Q: What does r2SCAN+rVV10 give for trigonal SnInRbCl6 (#149)?
A: The Vzz at the Rb nucleus is -0.72 ×10²¹ V/m², the (Vxx − Vyy)/Vzz at the Rb site is 0.00, the absolute value of the nuclear quadrupole coupling constant of rubidium is 2.33 MHz, the highest zero-field quadrupole resonance frequency of the Rb nuclei is 1.16 MHz, the Vzz at the In nucleus is -0.145 ×10²¹ V/m² and the (Vxx − Vyy)/Vzz at the In site is 0.00.

Task: estimate the r2SCAN+U+rVV10 result for RbKMnCl6 (P312).
Answer: Vzz at the Cl nucleus 21.0 ×10²¹ V/m², (Vxx − Vyy)/Vzz at the Cl site 0.10, absolute value of the nuclear quadrupole coupling constant of chlorine 41.6 MHz and highest zero-field quadrupole resonance frequency of the Cl nuclei 20.8 MHz

Q: What does DFT-r2SCAN give for tetragonal Ru5WSc2B2 (#127)?
A: The Vzz at the B nucleus is 0.06 ×10²¹ V/m², the (Vxx − Vyy)/Vzz at the B site is 0.13, the absolute value of the nuclear quadrupole coupling constant of boron is 0.061 MHz and the highest zero-field quadrupole resonance frequency of the B nuclei is 0.030 MHz.

Task: estimate the r2SCAN+U result for triclinic NiNa4TeO6 (#2).
Answer: Vzz at the Ni nucleus 1.40 ×10²¹ V/m², (Vxx − Vyy)/Vzz at the Ni site 0.50, absolute value of the nuclear quadrupole coupling constant of nickel 5.48 MHz, highest zero-field quadrupole resonance frequency of the Ni nuclei 2.85 MHz, Vzz at the Te nucleus -2.82 ×10²¹ V/m² and (Vxx − Vyy)/Vzz at the Te site 0.34